Simulation summary

magnesium hydroxyfluoride [Pnma], (100) slab, top layer F, then Mg by DFT (r2SCAN) → tensile surface stress τ averaged over in-plane directions 0.5 N/m
STO [I4/mcm], interstitial arsenic (Asᵢ) diffusion, tetragonal, charge state +5 by DFT (r2SCAN) → 3D migration barrier 1.66 eV